Simulation summary

## bcc Mo bicrystal with an asymmetric Σ17 61.9° boundary, (1 -5 5)/(-7 -1 1), containing interstitial O, site ranked 1 of 60 by stability with a machine-learned interatomic potential (1 = most stable), 0.71 solute atoms/nm²
r2SCAN + Landauer transport results
remark: this method missed its lab check on pure metals' clean boundaries; the solute changed the boundary's structure
solute contribution to the specific grain boundary resistance: 0.093 fΩ m²
specific resistance: 1.04 fΩ m²
electron reflection coefficient R (mean), (1 -5 5) side incidence: 54.4 %
electron reflection coefficient R (mean), (-7 -1 1) side incidence: 56.9 %
G/A (Landauer): 0.5330 ×10¹⁵ S/m²

## a-In–Ga–Zn–O with cation ratio In:Ga:Zn = 10:1:1, O atom (bonded to 4 In at 2.09 to 2.29 Å), undefected host, quenched structure no. 4
HSE06 on r2SCAN geometries results
remark: such values missed their lab check; a learned potential made the glass
¹⁷O quadrupolar coupling constant C_Q: 2.33 MHz

## gaseous Mo(SiH3O)2F2
r2SCAN-D4//ωB97X-D3(BJ) results
singlet energy relative to the triplet: 39.1 kJ/mol

## non-crystalline HfO2 with 6.7 surface OH groups per square nanometer, (cyclopentadienyl)tris(dimethylamido)hafnium adsorbed on a full inhibitor layer of 3-hexyne (bound by hexyne + H* → C6H11*; 2.5 per nm²), in-plane cell area 1.19 nm²
ωB97M-V//r2SCAN+rVV10 results
remark: not checked against measurements; one patch of a glass that a learned potential made
energy of molecular adsorption, with negative values meaning bound: -0.88 eV

## the aqueous cleavage of the Si-O bond of Si(OSiH3)(OH)2-OSiH3 (a cluster model of SiO2) by water (helped by acetic acid), 3 further explicit waters, etchant at 1 mol/L, associative path
ωB97M-V/C-PCM//B3LYP-D4 results
remark: this method missed its lab check; the change with temperature is unreliable
log10 of the per-bond transition state theory rate in s⁻¹ at 80 °C in 1 M etchant: -2.4

## gaseous SiMe2(NEtMe), name: (ethylmethylamido)dimethylsilicon
ωB97M-V//ωB97X-D3(BJ) results
remark: not checked against measurements
vertical IE: 6.28 eV
adiabatic ionization energy (AIE): 5.25 eV
electron affinity (vertical): 0.21 eV
AEA: 0.93 eV
vertical electron detachment energy of the anion: 1.66 eV

## ordered Hf0.5Zr0.5O2 in P21, Mg incorporated on the Hf sublattice, chemically ordered alloy
r2SCAN with HSE06 band edges results
remark: the carriers may be the host's own; a charge may not be stable; the host's gap may be too narrow; the carriers probably lie mostly on the host's atoms
(2+/0) CTL above the VBM: 0.35 eV
(2+/0) CTL below the CBM: 5.36 eV

## 2×1 reconstruction of the clean Si(001) surface, reaction P (adatom) + Si (top layer) → P (top layer) + Si (adatom) (an adatom's exchange into the top layer), in-plane supercell area 2.36 nm²
HSE06-D3(BJ)//r2SCAN+rVV10 results
remark: not checked against measurements; a bare dimer is flat rather than buckled in some state; a lower path may exist; a structure isn't fully relaxed; its electronic state is in doubt; the path was followed in a higher electronic state
activation barrier: 1.55 eV
backward reaction barrier: 1.13 eV

## Si-C bond breaking in the Si(CH2SiH3)2(OH)-CH2SiH3 model cluster for SiC or SiCO (etchant: HF, solvent: water), 3 additional explicit H₂O, etchant at 1 mol L⁻¹, alternative pathway (associative) rather than the lowest found
r2SCAN-D4/SMD//B3LYP-D4 results
remark: this method missed its lab check
largest free energy barrier at 25 °C measured from the reactants or any preceding minimum: 152.9 kJ/mol

## product complex of the gas-phase silylation Ir(EtCp)(cod) + SiH4 → Ir(SiH3)(cod) + EtCpH, singlet; EtCpH: 1-ethylcyclopentadiene, cod: 1,5-cyclooctadiene
ωB97X-D3(BJ) results
entropy relative to the separated reactants at 298 K and 1 bar: -165.6 J/(mol K)
q_Hirshfeld (first reactant fragment): 0.12 e

## bare C54-phase TiSi2(001), surface Si atom (bonded to 2 Si and 2 Ti, and to O of the adsorbate; 0.1 Å below the adsorbate-free surface's top heavy atom) beside reacted O2 (split into 2 × O (on Si and Ti)), adsorption density 0.64 nm⁻²
r2SCAN+rVV10 results
remark: the thin slab distorts; the surface is metastable, as it has a lower form; other products may be lower
shortest Si–Si bond length: 2.40 Å
length of the longest silicon–silicon bond: 2.45 Å
min. Si-Ti bond distance: 2.58 Å
maximum Si–Ti bond length: 2.62 Å
surface–adsorbate Si–O bond length: 1.74 Å

## O at the Σ5 [001] symmetric tilt grain boundary with (210) boundary plane in fcc Cu, interstitial solute, areal density 7.0 nm⁻²
r2SCAN results
min. O-Cu interatomic distance, d_min: 1.94 Å
Bader charge q_B of the O impurity: -1.09 e
extra boundary-normal displacement of the grains compared with the clean boundary (positive = expansion): 0.30 Å

## amorphous In-Ga-Zn oxide (In:Ga:Zn = 1:4:1), O atom (bonded to 3 Ga at 1.86 to 1.99 Å), defect-free, quenched sample 1
r2SCAN results
remark: such values missed their lab check; a learned potential made the glass
¹⁷O quadrupolar coupling constant C_Q: 6.30 MHz
EFG asymmetry parameter η: 0.25

## gaseous GaMe2(O2CH), name: (formato)dimethylgallium
ωB97M-V//ωB97X-D3(BJ) results
E(cation, optimized) − E(cation, neutral geometry): -0.88 eV

## nitrided SiO2 on Si0.75Ge0.25(110) strained to Si, O atom (bonded to 2 Si at 1.64 to 1.65 Å with an angle of 127°; 6.1 Å into the amorphous SiO2 from the interface) in a stack
HSE06 ΔSCF results
remark: atoms' shifts narrowly missed their lab check; one small model of the interface
O 1s BE shift (reference: mean peak position inside the amorphous SiO2 film): 0.05 eV

## amorphous WO3 with an OH density of 4.1 nm⁻², as a model of native W oxide, reaction O-[C3H9Si]* + HfCl4 → O-HfCl3* + [C3H9Si]Cl at a full inhibitor layer of (dimethylamino)trimethylsilane (bound by SiMe3(NMe2) + H* → SiC3H9* + C2H7N; 2.7 per nm²), less one molecule per cell,, surface cell area 1.46 nm², p = 10 Pa
transition-state theory on r2SCAN+rVV10 results
remark: not checked against measurements; one patch of a glass that a learned potential made; with estimated vibrations
log10(ν / s⁻¹) of the reaction out of the adsorbed state at 250 °C: 13.1
log10 k_fwd (k_fwd in s⁻¹, adsorbed reactant) at 250 °C: -7.1

## gaseous Ru(CO)3(PH3)⁻, doublet, anion of: tricarbonyl(phosphine)ruthenium
ωB97X-D3(BJ) results
minimum center–ligand bond length r(Ru–C): 1.847 Å
max. central atom-ligand distance d(Ru-C): 1.905 Å
Ru–P distance: 2.279 Å
smallest carbon–ruthenium–carbon angle: 97 °
maximum C–Ru–C valence angle: 125 °
smallest angle between Ru–C and Ru–P bonds at the same Ru atom: 98 °

## SiHI3* → SiI3* + H* on the Si-terminated tetragonal MoSi2(112) surface
rev-vdW-DF2 results
remark: not checked against measurements; a pose with a barely broken bond is lower
surface reaction energy ΔE, each adsorbate in its own cell: -1.32 eV

## bare Ag(111), ordered monolayer of the thiol C8H18S (R-SH → RS* + ½ H2, R = octyl), 5.56 molecules per nm², 2 per cell
r2SCAN+rVV10 on rev-vdW-DF2 geometries results
remark: not checked against measurements
work function Φ of the uncoated substrate: 4.53 eV

## amorphous SiO2 with 4.1 OH per nm², carrying the product of O-H* + Mo(C6H6)2 → O-Mo(C6H6)(C6H6·H)*, reaction Mo(C6H6)(C6H6·H)* + H2 → MoH(C6H6)* + C6H6·H2, surface cell area 1.45 nm², p = 10 Pa
transition-state theory on rev-vdW-DF2//r2SCAN+rVV10 results
remark: not checked against measurements; a lower path may exist; one patch of a glass that a learned potential made; the precursor's own reaction is doubtful; the saddle covers only part of the step; the slab has a lower form
log10 k_fwd (k_fwd in s⁻¹, adsorbed reactant) at 250 °C: 1.9

## gaseous RuH2Cl2, name: dichlorodihydridoruthenium
binary-encounter-Bethe (BEB) theory on Hartree-Fock orbitals with an ωB97M-V threshold results
remark: not checked against measurements; Hartree-Fock's electronic state may differ from DFT's
total electron impact ionisation cross-section at 100 eV: 11.1 Å²
total electron impact ionisation cross-section at 200 eV: 8.86 Å²
total electron impact ionisation cross-section at 500 eV: 5.22 Å²
total electron impact ionisation cross-section at 1000 eV: 3.17 Å²

## aqueous-phase reaction between CH3C(O)OOH and GeH2F(SiH3) forming CH3COOH and GeHF(OH)(SiH3), solutes in molecular (undissociated) form, 1 M in pure water, implicit solvation only
PBE0-D3(BJ)/SMD//B3LYP-D4 results
remark: checked against only a few measurements
free energy of reaction ΔG_r (T = 25 °C): -374.0 kJ/mol

## Hf_Mo–V_Te complex in free-standing monolayer 2H-MoTe2
r2SCAN+rVV10 results
remark: such values missed their lab check
(1−/2−) CTL above the VBM: 1.14 eV
(1−/2−) CTL below the CBM: 0.04 eV
(-1/-2) transition level referenced to vacuum: -3.94 eV

## perovskite LaAlO3, (111) film at +2% biaxial strain, space group R-3c, pseudocubic axes a ≤ b ≤ c, single domain at 0 K and fixed strain
PBEsol results
remark: not checked against measurements
cross-plane relative permittivity ε_r from the D–E chord between ±1 MV/cm: 30.3
through-thickness polarization induced by a 1 MV/cm field: 2.60 μC/cm²
dielectric energy storage density under a field of 1 MV/cm perpendicular to the film: 1.30 J/cm³